Calculated properties

1. half-Heusler RhTiSb(110) slab, 8.6 Å thick film: r2SCAN meta-GGA mean distance to the nearest neighbour 2.524 Å, distance between the film's outermost nuclei 6.921 Å, shortest distance between two atoms 2.391 Å
2. Ni3Pt4TiSi8 (Pm), Au atom occupying a Pt lattice site (AuPt) (site 2 of 4), sublattice concentration 1/8: DFT-LDA density of states within about 0.4 eV of the Fermi level 0.437 states/eV per atom
3. AuLaSb (P6_3/mmc), Pb atom occupying a Sb lattice site (PbSb), sublattice concentration 1/12: r²SCAN+rVV10 (remark: doubtful) substitution energy 1.02 eV
4. AlNi3Ta2(10-10) slab (P6_3/mmc), 8.4 Å thick film: DFT-LDA work function 4.12 eV
5. Y2BaO2(101) slab (I4/mmm), 7.7 Å thick film: r2SCAN meta-GGA density of states within about 0.2 eV of the Fermi level 0.483 states/eV per atom
6. BaCaMg (I4mm), neutral Mg vacancy, 27-atom cell: r2SCAN meta-GGA density of states within about 0.4 eV of the Fermi level 1.072 states/eV per atom
7. Pt3Ir3V2 (P-6m2): vdW-DF-C09 density of states within about 0.4 eV of the Fermi level 0.864 states/eV per atom
8. GaInV4C2(11-20) slab (P-6m2), 7.4 Å thick film: r²SCAN+rVV10 (remark: doubtful: it includes the strain energy of another functional's geometry) surface energy 2.81 J/m2
9. CuCrSc4C4 (Cm): SG4 (remark: doubtful: it includes the strain energy of another functional's geometry) energy of mixing from Sc2CuC2 and Sc2CrC2 in the C2/m structure -59.56 meV/atom
10. CaY2Pd (P4/mmm): HSE06 hybrid DFT calculated band gap 0.00 eV
11. PbYb(110) slab (P4/mmm), 12.5 Å thick film: r²SCAN+SOC (remark: doubtful) work function 3.34 eV
12. gadolinium monosilicide, (010) surface slab, about 8 Å thick, with zirconium in place of the outermost gadolinium: DFT (PBEsol) mean distance to the nearest neighbour 2.610 Å, height between the outermost atoms 5.937 Å, distance from a replaced site to the nearest atom of the rest of the film 2.733 Å
13. Fr2CdSe2 (Ibam), Ga substituting for Cd, 1 in 6: DFT (PBEsol) (remark: doubtful: the moment doesn't fit the electron count, so bands are partly filled on this k-mesh) net spin moment of the cell 0.810 μB, largest spin moment on one atom 0.163 μB
14. Ir6CrV (P-6m2), neutral vacancy on the Ir sublattice (v_Ir) (site 1 of 2), relative to the pure elements, supercell of 24 atoms: HSE06 hybrid DFT (remark: doubtful: it includes the strain energy of another functional's geometry) formation energy 3.11 eV
15. AsSeCl, neutral vacancy on the Cl sublattice (VCl) in a sheet, 36-atom supercell: DFT (PBEsol) net spin moment of the cell 1 μB, largest spin moment on one atom 0.083 μB
16. Co3Cu (P-6m2): PBEsol+DMFT largest lasting moment of a d shell in the paramagnet 0.832 μB, largest instantaneous moment of a d shell 1.626 μB, mass enhancement of the quasiparticles 2.240